{"formula": "AlN(10-10), with one NH2 on each top Al and one H on each top N", "case": "band of the antisymmetric N-C stretch of CH3 bonded to N (the higher in wavenumber of 2 such; 2 modes per cell) at the reacting site after the step N-H* + Hf(NMe2)4 → N-Hf(NMe2)3* + HNMe2, 0.9 nm² cell", "xc": "rev-vdW-DF2", "remark": "the product may have lower forms", "average length of the bonds undergoing the stretching vibration [Å]": 1.451}